- gallium arsenide (GaAs) (F-43m), primary knock-on arsenic atom, 144-atom cell, T = 0 K, struck atom bound to 4 Ga atoms, initial momentum tilted about 3° from [-1-1-1] and 3° from the direction of a bonding partner, Ga atom 2.5 Å forward along the recoil axis at a lateral offset of 0.1 Å: r2SCAN molecular dynamics (remark: not checked against measurements) threshold displacement energy (for any lasting damage) 10.4 eV, threshold displacement energy (for a Frenkel pair, not necessarily of the struck atom) 10.4 eV
- gas-phase reaction Sc(Me-amd)3 → Sc(CH3NC(CH2)NCH3)(Me-amd) + HMe-amd, HMe-amd: N,N'-dimethylacetamidine, Me-amd: N,N'-dimethylacetamidinate: PBE0-D3(BJ) (remark: the same calculation in ωB97M-V missed its lab check on main-group barriers; the saddle lies below the separated products) activation enthalpy at 298 K (one step) 158.9 kJ/mol, activation entropy at 298 K and 1 bar (one step) -59 J/(mol K)
- monoclinic HfO2 (P21/c), P on O's site, on the O site with 4 Hf neighbours at a mean 2.20 Å, net spin 0 μB at charge +5 and 1 μB at charge +4, in a metastable form at charge +5: r2SCAN (remark: it has rearranged away from the named sites; one charge is never the lowest (negative U); an unsure charge correction; one vibration describes it poorly; the host also self-traps holes; such barriers missed their lab check, and real ones can be far lower) classical capture barrier from the configuration-coordinate curves (hole capture at charge +4) 0.10 eV, Marcus capture barrier (hole capture at charge +4) 0.07 eV
- carbon (C) (Fd-3m), Cl at a substitutional site, charge -2, spin 1/2, about Cs symmetry, nucleus: C with 4 C at 1.53 to 1.54 Å, 3.73 Å from the atom with the most spin, mean of 2 alike: HSE06 principal ¹³C hyperfine value (smallest in size) 15.9 MHz, principal ¹³C hyperfine value (middle in size) 16.0 MHz, principal ¹³C hyperfine value (largest in size) 19.3 MHz, core-polarization part of the isotropic ¹³C hyperfine coupling -0.61 MHz
- surface reaction CCCHCHCC* + O* ⟶ CCCHCCC* + OH* on the Mo(321) slab: harmonic transition-state theory on RPBE//rev-vdW-DF2 (remark: a much lower path may exist) log10 of the forward rate constant in s⁻¹ (200 °C, per site at unit coverages) -11.8, log10 of the forward rate constant in s⁻¹ (300 °C, per site at unit coverages) -7.5, log10 of the forward rate constant in s⁻¹ (400 °C, per site at unit coverages) -4.4, log10 of the backward rate constant in s⁻¹ (300 °C, per site at unit coverages) -0.2
- initially bare Ru(0001), after adsorbing 5.3 H per nm², 0.76 nm² cell: r2SCAN+rVV10 (remark: from a provisional projection) mean H-Ru ICOHP (added H bonded to 3 Ru, in an fcc hollow) -1.60 eV, mean H-Ru bond order ICOBI (added H bonded to 3 Ru, in an fcc hollow) 0.23
- amorphous In-Ga-Zn-O (In:Ga:Zn = 2:1:1), O atom (bonded to 1 In, 1 Ga and 1 Zn at 1.87 to 2.13 Å), quenched structure 1, no defects: r2SCAN with semicore states (remark: such values missed their lab check; a learned potential made the glass) quadrupole coupling C_Q of ¹⁷O 4.89 MHz
- InGaZnO4 (space group R3m) doped with 1.4×10²¹ cm⁻³ W on 11.1% of the In sites, layered Ga/Zn ordering, periodically repeated neutral impurities of Cs symmetry, r2SCAN lattice of the pure host crystal, spin-orbit coupling not included: HSE06 on r2SCAN geometries (remark: not checked against measurements; dopant states pin the Fermi level, so the carrier count is an estimate) dopant scattering potential for electrons (rms matrix element times cell volume, between states 0.73 Å⁻¹ apart and 1.51 eV from the band edge) 56 eV Å³